Simulation summary

When tetrataenite (NiFe) is calculated with LDA, the lowest optical phonon at the zone centre (negative if imaginary) is 213.6 cm⁻¹.
When BeHg₂Zn₂Se₅ [I4̄m2] is calculated with MACE-MPA-0 (machine-learned potential), the shear modulus (Hill average) is 21.98 GPa, the Young's modulus (Hill average) is 58.23 GPa, the elastic constant C11 is 90.34 GPa, the elastic constant C12 is 24.46 GPa, the elastic constant C13 is 46.99 GPa and the elastic constant C33 is 82.88 GPa.
We ran HSE06+D3(BJ) on InGaS₂ [R3m] and found that its lowest optical phonon at the zone centre (negative if imaginary) is 25.86 cm⁻¹.
When Hf₃CN₂ [I4/mmm] is calculated with GGA-PBEsol, the lowest optical phonon at the zone centre (negative if imaginary) is 128.6 cm⁻¹, the resistivity from phonons at 300 K (in the basal plane) is 9.896 μΩ cm, the resistivity from phonons at 300 K (along c) is 16.85 μΩ cm, the electron-phonon coupling constant λ is 0.443 and the electrons' mean free path at 300 K is 9.603 nm.
When CdAg6Al [P4/mmm] is calculated with r²SCAN, the density is 9.430 g/cm³, the mean distance to the nearest neighbour is 2.860 Å, the lattice constant a is 5.905 Å, the lattice constant c is 3.973 Å and the mean distance from the Cd site to its 12 nearest neighbours is 2.934 Å.
When TaW [P4/nmm] is calculated with PET-OMAD-S (machine-learned potential) (remark: without LO-TO splitting), the highest zone-center phonon is 199 cm⁻¹.
We ran r2SCAN+SOC on CaVPt2Sn [I-4m2] and found that its volume is 19.9 Å³ per atom.
We ran PET-OMat-S (machine-learned potential) on K₂BeGeTe₄ [I4̄] and found that its volume is 35.0 Å³ per atom.
We ran r²SCAN on MgHgS₂ [R3m] (remark: doubtful) and found that its mean lattice thermal conductivity at 300 K is 3.422 W/(m K) and its lattice thermal conductivity along the c axis at 300 K is 1.623 W/(m K).
When LaCuTe [P4/nmm] (with the lattice vectors of LaAuTe) is calculated with GGA-PBEsol (remark: without LO-TO splitting), the highest zone-center phonon is 135 cm⁻¹.
We ran HSE on CeZrPd₂Sb₂ [P3̄m1] (remark: not the ground state) and found that its volume is 22.1 Å³ per atom.
We ran r²SCAN on Y₂ZrScP₂ [Immm] (-1.6% biaxial strain parallel to (001)) (remark: without LO-TO splitting) and found that its highest zone-center phonon is 276 cm⁻¹.
We ran r²SCAN on In₇As₂Sb₅ [R3m] and found that its volume is 33.3 Å³ per atom.
We ran LAK on CaZn₄ [I4/mmm] and found that its density of states within about 0.2 eV of the Fermi level is 0.463 states/eV per atom.
When Ta₂WMoC₄ [Amm2] is calculated with PET-OMat-S (machine-learned potential) (remark: without LO-TO splitting), the highest zone-center phonon is 659 cm⁻¹.
We ran GGA-PBEsol on Ba₂CuO₂F [R3̄m] (remark: without LO-TO splitting) and found that its highest zone-center phonon is 645 cm⁻¹.
When Sr₂AlNbO₆ [P4/mmm] is calculated with HSE12, the calculated smallest direct gap is 2.955 eV.
When Ge₃Si₅ [R3m] (uniaxially strained by -1.6% along [0001]) is calculated with HSE, the lowest optical phonon at the zone centre (negative if imaginary) is 63.97 cm⁻¹.
When CdGeN₂ [I4̄2d] is calculated with r²SCAN, the volume is 13.0 Å³ per atom.
When Sr3Zn3Bi2AsH3 [R3] is calculated with GGA-PBEsol, the hole mass (harmonic mean over directions) is 0.407 m_e, the shear modulus (Hill average) is 32.24 GPa, the Young's modulus (Hill average) is 78.68 GPa, the highest zone-centre vibration of the computed cell is 1257 cm⁻¹, the energy of mixing from SrZnBiH and SrZnAsH in the P3m1 structure is 7.095 meV/atom and the Poisson's ratio (Hill average) is 0.220.
When Gd₂Si₂O₇ [C2/m] (under biaxial strain of +1.5% in the (100) plane, other dimensions fixed) is calculated with DD-RSH-CAM, the largest spin moment on one atom is 6.986 μB.
Experimentally, CuAlS2 (I-42d) at ambient pressure has a band gap of 3.6 eV (direct). When chalcopyrite CuAlS₂ (4 GPa) is calculated with M08-SO, the calculated band gap is 5.35 eV.
When SrZnOTe [P6₃mc] (+1.5% biaxial strain parallel to (101̄0)) is calculated with GGA-PBEsol, the energy relative to the unstrained cell is 2.700 meV/atom and the mean in-plane stress, positive in tension is 1.238 GPa.
We ran MVS on NaLiCdO₂ [P3m1] and found that its calculated band gap is 1.76 eV.
We ran GGA-PBEsol on In₃GaS₄ [Cmcm] and found that its formation energy is -0.51 eV per atom.
When PtZn₂ [P3̄m1] is calculated with PBEsol+SOC (remark: doubtful), the mean Fermi velocity is 7.530 10⁵ m/s.
We ran r²SCAN on AgTeF₆ [Fm3̄m] and found that its density of states within about 0.2 eV of the Fermi level is 0.175 states/eV per atom.
We ran GGA-PBEsol on Cd₃Pt₂Au [P4/mmm] and found that its density of states within about 0.4 eV of the Fermi level is 0.277 states/eV per atom and its highest zone-centre vibration of the computed cell is 176.4 cm⁻¹.
We ran GGA-PBEsol on RaSrBiAsO6 [R3] and found that its formation energy is -1.97 eV per atom.
When Ga₃Al₂N₅ [I4̄m2] (6 GPa) is calculated with r²SCAN, the change in volume is -2.744 %.
We ran WC on MgCd₃S₃Se [P3m1] (-1.2% biaxial strain parallel to (0001)) and found that its calculated smallest direct gap is 1.061 eV.
When Mg₅ZnO₆ [P4/mmm] is calculated with MACE-MPA-0 (machine-learned potential), the volume is 9.7 Å³ per atom.